Simulation summary

Formula & System & Method & Remark & Shortest O(adsorbate)-Zr(surface) bond length [Å] & Shortest Ti(adsorbate)-F(surface) bond length [Å] & Largest Ti-O bond length change, adsorbed minus free molecule [Å] & Largest C-O bond length change, adsorbed minus free molecule [Å] & Largest change in C-C bond length on adsorption [Å] \\
\hline
Ti(OiPr)4 adsorbed on fluorinated monoclinic ZrO2(-111), with 18.0 F per nm² & coverage 0.56 per nm², intact & r²SCAN+rVV10 & the surface is metastable, as it has a lower form; a bond of the surface opens & 2.12 & 2.05 & 0.215 & 0.055 & -0.012 \\